First-principles data

bixbyite In2O3 (space group Ia-3), Mg on In's site next to Sn on In's site, charge +1, spin 1/2, on the In site with 6 O at a mean 2.18 Å and the In site with 6 O at a mean 2.19 Å, about C1 symmetry, nucleus: In with 5 O at 2.09 to 2.19 Å, 2.6 Å from the atom with the most spin by DD-PBE0 on HSE06 geometries → C<sub>Q</sub>(¹¹⁵In) -123 MHz, spin density integrated over the atom's Voronoi cell -0.004 electrons